First-principles data

compound	symmetry	system	functional	remark	net spin moment of the cell [μB]	largest spin moment on one atom [μB]
CsCaAt3	P63/mmc	Ba substituting for Cs, 1 in 6	SCAN+rVV10	doubtful: the moment doesn't fit the electron count, so bands are partly filled on this k-mesh	0.750	0.085
ordered Na0.75Li0.25I	Cmmm, #65	cadmium incorporated on the sodium sublattice (site 2 of 2), 1-in-12 replacement	DFT (PBEsol)	-	0.925	0.405
ordered Hf0.8Zr0.2S1.8Se0.2	P3m1, #156	neutral hafnium self-interstitial, 60-atom supercell	HSE06+D3(BJ)	doubtful	0.500	0.042
CoCrFeO4	Imma, #74	neutral antisite cobalt on the chromium sublattice, 28-atom supercell	HISS	not the ground state	45	4.104
MgCdSe2	P3m1	P substituting for Se (site 5 of 6), 1 in 24	r²SCAN+rVV10	-	1	0.447
thortveitite-type In2Ge2O7	-	rhodium incorporated on the germanium sublattice, 1-in-8 replacement	r2SCAN meta-GGA	-	1	0.521
VWMoMn	F-43m, #216	antimony incorporated on the vanadium sublattice, 1-in-8 replacement	LDA+U	doubtful: the moment doesn't fit the electron count, so bands are partly filled on this k-mesh	11.23	3.546
Sb2S3	P21/c, #14	silicon incorporated on the antimony sublattice (site 1 of 2), 1-in-16 replacement	r²SCAN+D3(BJ)	-	1	0.252